DFT results

LuAgTe2 [P3m1] by vdW-DF-cx => computed band gap 0.94 eV
BeSiP2 [P-4m2] by DFT-HSE06 => computed band gap 1.68 eV
Li2EuPb [Fm-3m] by DFT-r2SCAN => computed band gap 0.00 eV
Al2PtBr8 [C2/m] by r2SCAN+rVV10 => computed band gap 2.18 eV